When the reaction TiCp(NH)Cl2* → TiCpCl2* + NH* on N/Ti-terminated TiN(100) is calculated with r2SCAN+rVV10//rev-vdW-DF2 (remark: the same calculation in rev-vdW-DF2 missed its lab check; a lower path, on which other bonds change too, may exist; a much lower path may exist), the activation barrier from the adsorbed reactant is 2.05 eV.
We ran harmonic transition-state theory on optB88-vdW//rev-vdW-DF2 on CH3C(CH2)OH* dissociation to CH3C(CH)OH* + H* at the (10-15) surface of ruthenium (remark: the same calculation in rev-vdW-DF2 missed its lab check on barriers) and found that its log10 of the forward rate constant in s⁻¹ (200 °C) is 7.7, its log10 of the forward rate constant in s⁻¹ (300 °C) is 8.6, its log10 of the forward rate constant in s⁻¹ (400 °C) is 9.2, its log10 of the backward rate constant in s⁻¹ (300 °C, per site at unit coverages) is 6.9 and its log10 of the reaction probability per collision from the gas (300 °C) is 0.0.
When LaIr4B4 (space group P42/n) (r2SCAN structure) is calculated with HSE06 + Boltzmann transport with a constant relaxation time (remark: the same calculation in r2SCAN missed its lab check on Hall coefficients for a constant mean free path; so anisotropic that a polycrystal's value can lie far from the mean), the ordinary weak-field Hall coefficient at 295 K (negative if electron-like) (field along a) is 6.30 ×10⁻¹⁰ m³/C, the ordinary weak-field Hall coefficient at 295 K (negative if electron-like) (field along c) is -24.9 ×10⁻¹⁰ m³/C and the ordinary weak-field Hall coefficient at 295 K (negative if electron-like) (averaged over directions) is -4.11 ×10⁻¹⁰ m³/C.
We ran B3LYP-D4/C-PCM with 12 explicit outer waters on aqueous-phase [Zn(HO2)(OH)(H2O)3] (trigonal bipyramidal, singlet, ligand bound by 1 O, protonated at O; ligand, in any protonation state: peroxide) and found that its mean bond length from Zn to the ligand's O is 2.004 Å, its mean bond length from Zn to hydroxide is 1.968 Å, its mean bond length from Zn to water is 2.153 Å, its number of hydrogen bonds donated to the outer waters is 5 and its number of hydrogen bonds accepted from the outer waters is 5.
We ran r2SCAN+rVV10 on one N2 molecule in amorphous AlN (at one cell's lowest site, centred 2.27 Å from the nearest atom of the undisturbed glass, closest contact N to Al 2.11 Å) (remark: not checked against measurements; a learned potential made the glass; for the intact gas, which may also react with the glass; the gas is partly an ion, which semilocal DFT favours) and found that its solution energy (from the free gas, negative if bound) is 3.01 eV and its zero-point correction to the solution energy is 0.07 eV.
When a vacancy of B next to interstitial H in cubic BAs (space group F-43m) (in its lowest form at each charge) is calculated with HSE06 (remark: not checked against measurements), the lowest principal value of the elastic dipole (positive if it expands the crystal) (charge -2, Fermi level at the valence band top) is 0.6 eV, the middle principal value of the elastic dipole (positive if it expands the crystal) (charge -2, Fermi level at the valence band top) is 3.0 eV and the highest principal value of the elastic dipole (positive if it expands the crystal) (charge -2, Fermi level at the valence band top) is 3.0 eV.
We ran r2SCAN with half a core hole on an O atom (neighbours In at 2.09 Å (which has 6 O), In at 2.14 Å (6 O), In at 2.18 Å (6 O), In at 2.48 Å (5 O)) in non-crystalline In–Ga–Zn oxide with [In]:[Ga]:[Zn] = 3:1:1 (no defects, quench #4, broadening = 1 eV, energy calibrated to expt. ZnO peak) (remark: such values missed their lab check; a learned potential made the glass) and found that its onset of the O K-edge absorption (where the cross-section reaches 0.25 Mb) is 531.19 eV, its centroid of the O K-edge absorption (over 528 to 548 eV) is 538.39 eV, its peak energy of the O K-edge absorption (1st of 2 peaks) is 533.8 eV and its peak energy of the O K-edge absorption (2nd of 2 peaks) is 537.8 eV.
When interstitial N at the (131) twin boundary in C54 TiSi2 (1.37 solute atoms per nm², with a the shortest axis and c the longest) is calculated with r2SCAN + Landauer transport (remark: this method missed its lab check on pure metals' clean boundaries; may not be converged), the specific resistance added to the clean boundary's is -0.1 fΩ m², the specific resistance is 1.84 fΩ m², the mean electron reflection probability is 53.5 % and the Landauer conductance per area is 0.2900 ×10¹⁵ S/m².